Calculated properties

- P replacing one Si atom near the interface of the HfO2/Si(001) stack after H addition, 8.5 Å deep in Si, interface 1, top HfO2/Si(001) interface: DFT-r2SCAN (remark: one site in one model; the passivant doesn't stay bonded at the defect; not checked against measurements) passivation energy E_pass vs. molecular H2 (EF = Ev + Eg/2 of Si, exothermic if negative) 1.13 eV
- SiO2(101) (α-cristobalite, single SiOH: 4.9 nm⁻²), Ru atom (in C5H5O3Ru; bonded to 3 C, and to 2 O of the surface) of the adsorbed product of the step O-Ru(C5H5)* + O3 → O-Ru(C5H5O3)* (earlier: RuCp2 binds at O-H and loses Cp as CpH), areal coverage of 0.61 per square nanometer: HSE06 ΔSCF on r2SCAN+rVV10 geometries (remark: not checked against measurements; the product may have lower forms; about the mean of a spin-split line; less sure for a transition metal in a compound) core-level Ru 3d5/2 binding-energy shift (relative to Ru bonded to 10 C in gaseous RuCp2) 1.48 eV
- single Ir dopant replacing a host atom 4.6 Å under the W(100) surface: rev-vdW-DF2 (remark: this method missed its lab check on pure metals) Ir_W defect formation energy with chemical potentials from solid Ir and solid W 0.47 eV
- Ga on Hf's site near the interface of amorphous HfO2 on amorphous InGa3Zn2O8, 0.5 Å into the amorphous HfO2 from interface 1, at a site bonded to 6 O: HISS (remark: one site in one model; shallow levels aren't counted) q(EF = E_VBM), a-InGa3Zn2O8 0.00 e, stable defect charge for the Fermi level at the bottom of the conduction band of amorphous InGa3Zn2O8 -1 e
- amorphous gallium zinc oxide with an atomic Ga:Zn ratio of 1:2, Zn atom (bonded to 4 O; 3.81 Å from the defect) at an O vacancy holding one H (charge -1; as H on metal; the missing O was bonded to 4 Zn; nearest metals Zn at 1.8 Å, Zn at 1.8 Å, Zn at 2.0 Å, Zn at 2.2 Å and Ga at 3.1 Å): DFT-r2SCAN (remark: such values missed their lab check; a learned potential made the glass; it may ionize in a larger cell; metals trap two of the electrons, and in HSE06 such forms are almost never as stable as charge +1) QCC C_Q for Zn-67 -4.1 MHz, ηQ 0.67
- amorphous Si30B8O72 (borosilicate glass, 4 B : 15 Si), one CO2 molecule, at one cell's bottleneck, in a ring of 6 Si, 1 B and 7 O atoms, centred 1.88 Å from the nearest atom of the undisturbed glass, closest contact C to O 2.43 Å, at the transition state: r2SCAN+rVV10 (remark: the glass is a bond-switching model) highest harmonic vibrational wavenumber of the guest in the rigid glass 2400 1/cm, 2nd highest harmonic frequency from the guest-only partial Hessian 1340 1/cm, 3rd highest harmonic frequency of the guest (host atoms fixed) 620 1/cm, guest harm. vib. freq. (4th highest, glass fixed) 620 1/cm, guest harm. vib. freq. (5th highest, glass fixed) 280 1/cm, guest harm. vib. freq. (6th highest, glass fixed) 270 1/cm
- binding of C3H2O4²⁻ to [Ru(C3H2O4)(H2O)4] in water to give [Ru(C3H2O4)2(H2O)2]²⁻ and 2 H2O, ligand, in any protonation state: malonate: r2SCAN-D4/SMD//B3LYP-D4 with no outer waters (remark: the same calculation in ωB97M-V/SMD missed its lab check; the method's mean absolute error on like measurements is 10.1 log units) log10 of the association constant at 25 °C 13.0
- dimerized Ge(100)-(2×1) surface with one Cl per dimer atom, after 1.6 O/nm² are adsorbed, reaction 1/2 O2(g) → O(surface), A = 1.28 nm² per surface cell: r2SCAN+rVV10 (remark: this method missed its lab check on metals; a rebuilt layer, which a real surface needn't reach) integral reaction energy at this coverage, averaged from zero coverage -2.61 eV, average reaction energy from 0.8 per nm² to this coverage -2.60 eV
- polar orthorhombic (Pca21) HfO2 with Sc on 6.25% of the cation sites and Mo on 3.12% of the cation sites, stress-free, one quasi-random Hf29Sc2MoO64 cell, single domain, axis 1 the long one and 3 along the polarization as counted from fluorite: r2SCAN+rVV10 (remark: not checked against measurements) elastic stiffness constant C11 381 GPa, elastic stiffness constant C22 403 GPa, elastic stiffness constant C33 396 GPa, elastic stiffness constant C23 129 GPa, elastic stiffness constant C13 108 GPa, elastic stiffness constant C12 143 GPa
- otherwise H-covered diamond(110), reaction PH2* → PH* + H* (decomposition of an adsorbed fragment; the group's H moves to a surface C atom that is bonded to its site) at two bonded surface atoms (C-PH2 and bare C), 1.07 nm² cell: r2SCAN+rVV10 (remark: charges from the smooth valence density) net Bader charge of the reacting C at the TS -0.07 e, net Bader charge of the reacting P at the TS 0.76 e, net Bader charge of the reacting H at the TS -0.07 e
- Al(dmap)I adsorbed on Al-terminated NiAl(100), dmap: 1-dimethylamino-2-propoxide: rev-vdW-DF2 (remark: some starts fell apart, so it may be short-lived) shortest Al(adsorbate)–Al(surface) bond length 2.46 Å, minimum adsorbate–surface O–Al distance 1.94 Å, minimum adsorbate–surface I–Al distance 3.04 Å, d_max(C-C) within the adsorbate 1.53 Å, aluminum–oxygen bond length in the adsorbate 1.86 Å, carbon–oxygen bond length in the adsorbate 1.45 Å
- exchange reaction Mo(CH2CHCH2)4(g) + AlCl3(g) → Mo(CH2CHCH2)3Cl(g) + Al(CH2CHCH2)Cl2(g): PBE0-D3(BJ) on a saddle from the learned potential OrbMol-v2 (remark: not checked against measurements; DFT didn't confirm this saddle) TS electronic energy relative to the isolated reactants (singlet surface, step 1 of 2) -27.9 kJ mol⁻¹
- amorphous InGaZnO4 of low density (5.24 g/cm³), In atom (neighbours O at 2.09, 2.12, 2.20, 2.22 and 2.44 Å; nearest metal In at 3.17 Å; 4.61 Å from the defect) at an O vacancy holding one H (charge 0; as H on metal; the missing O was bonded to 2 Ga and 1 Zn; nearest metals Zn at 1.8 Å, Ga at 2.0 Å, Ga at 2.8 Å, Ga at 3.7 Å and Ga at 4.0 Å): DFT-r2SCAN (remark: a learned potential made the glass; this form is never the stable one in HSE06) integrated s spin density within the atom's PAW sphere 0.002 electrons, spin-up minus spin-down p occupancy of the atom's PAW sphere 0.000 electrons, atomic d spin population ρd within the PAW radius 0.000 electrons
- N-incorporated SiO2 on Si(001), Si atom (bonded to 2 N at 1.73 to 1.75 Å and 2 Si at 2.34 to 2.36 Å; bonded to the added N; 1.2 Å into the Si from the interface) at a regular Si-Si bond with added NH (charge 0; 0.8 Å into the Si from the interface) in a stack: HSE06 ΔSCF (remark: atoms' shifts narrowly missed their lab check; one small model of the interface; the frozen core made Si's shifts 12% too large in test molecules) ΔBE(Si 2p) vs. the interior mean of defect-free Si 1.09 eV
- Ru(0001)/β-Si3N4(0001) CSL heterointerface containing Hf, areal solute density 1/1.58 nm⁻², commensurate 25:3 surface cells, θ = 30°, ε(Si3N4) = 2.6%, 2.6%: RPBE (remark: not checked against measurements; an idealized interface, with no sites tried inside the Si3N4) impurity segregation energy from substitutional solution in bulk ruthenium, energetically most favourable site (negative if bound) -1.55 eV
- hexagonal lanthanum oxide, Cr_La, total spin moment of 0 μB in the +3 charge state and 1 μB in the +2 charge state: DFT-r2SCAN (remark: from an extrapolated curve; such barriers missed their lab check, and real ones can be far lower) Eb,n (classical, CC diagram, q = +3 before capture) 1.60 eV
- RhAl (rhodium aluminide) (Pm-3m), Zn diffusion by exchange with a vacancy, on the Rh sublattice, in a pair with one Rh vacancy: RPBE on r2SCAN geometries (remark: the same calculation in r2SCAN missed its lab check; an upper bound) activation energy of diffusion at a fixed vacancy concentration 3.03 eV
- MgO (Fm-3m), N on O's site next to interstitial H, charge -1, spin 1/2, about Cs symmetry, nucleus: Mg with 1 H at 1.88 Å and 6 O at 2.08 to 2.19 Å, 1.88 Å from the atom with the most spin, mean of 2 alike: DD-PBE0 on HSE06 geometries (remark: this charge is never the stable one; the isotropic part lacks core polarization) isotropic part of the ²⁵Mg hyperfine tensor 2.85 MHz, anisotropic ²⁵Mg hyperfine coupling constant b (A∥ = a + 2b) -0.68 MHz
- dissociation of adsorbed HCOOH to adsorbed HCOO and H on Rh(211) with 1.7 preadsorbed acetylacetonate ligands per nm², 1.78 nm² cell, acac: acetylacetonate: rev-vdW-DF2 (remark: this method missed its lab check on clean surfaces' barriers; any barrier to entering the layer is left out) saddle-point energy with respect to the gaseous reactant -0.65 eV
- amorphous In-Zn oxide (In:Zn = 1:2), O atom (of a hydroxyl; neighbours Zn at 2.00 Å (which has 4 O), In at 2.17 Å (6 O), In at 2.24 Å (6 O); H at 1.020 Å; 1.02 Å from the defect) at interstitial H (charge +1; as a hydroxyl; nearest metals Zn at 2.3 Å, Zn at 2.4 Å, In at 2.4 Å, Zn at 2.4 Å and In at 2.8 Å), 1 eV broadening, energy scale calibrated to ZnO's measured peak: LAK with a full core hole on r2SCAN geometries (remark: such values missed their lab check; a learned potential made the glass) oxygen K-edge XAS onset (0.25 Mb cross-section threshold) 533.40 eV, centroid energy of the O K-edge absorption spectrum between 528 and 548 eV 539.59 eV, energy of the 1st of 2 peaks in the oxygen K-edge X-ray absorption spectrum 535.1 eV, O K-edge XAS peak position (peak 2 of 2) 539.9 eV
- TiSi2 (titanium disilicide) (Cmcm), Pt dissolved, rich limits from the elemental reference phases or the onset of spontaneous vacancy formation, neglecting secondary compound phases: PBEsol on r2SCAN geometries (remark: the same calculation in r2SCAN missed its lab check) activation energy for Ti-vacancy-mediated diffusion at equilibrium under Ti-rich conditions, referenced to the most stable site 11.08 eV, activation energy for Si-vacancy-mediated diffusion at equilibrium under Ti-rich conditions, referenced to the most stable site 1.65 eV, activation energy for Ti-vacancy-mediated diffusion at equilibrium under Si-rich conditions, referenced to the most stable site 6.04 eV, activation energy for Si-vacancy-mediated diffusion at equilibrium under Si-rich conditions, referenced to the most stable site 2.66 eV
- N replacing O near the interface of an amorphous HfO2 layer on amorphous In3GaZn2O8, distance to interface 1 = 6.4 Å, in a-In3GaZn2O8, nearest neighbors 1 × Ga, 2 × In, 1 × Zn: HISS (remark: one site in one model; the glass itself may hold the carrier; includes a wider rearrangement of the stack; the same calculation in HSE06 missed its lab check) (+2/-1) charge transition level above the a-In3GaZn2O8 VBM 2.45 eV
- bare Si(100), with buckled dimers (p(2×2)), band of the C-H stretch of CH3 bonded to N (the lower in wavenumber of 2 such; one mode per cell) at the reacting site after the step HfCp(NMe2)3 → Hf(C5H5)(NMe2)2* + NMe2*, 1.2 nm² cell: DFT-PBEsol (remark: the product may have lower forms) harmonic wavenumber 2835 1/cm
- gaseous Fe(CO)3(OH2), name: aquatricarbonyliron: G0W0@ωB97X-D3(BJ)//ωB97X-D3(BJ) (remark: not checked against measurements) ionisation energy of occupied level 7, counted from the highest, degenerate levels grouped 14.0 eV, ionisation energy of occupied level 8, counted from the highest, degenerate levels grouped 14.2 eV, ionisation energy of occupied level 9, counted from the highest, degenerate levels grouped 14.7 eV, ionisation energy of occupied level 10, counted from the highest, degenerate levels grouped 15.0 eV, ionisation energy of occupied level 11, counted from the highest, degenerate levels grouped 15.2 eV, ionisation energy of occupied level 12, counted from the highest, degenerate levels grouped 15.5 eV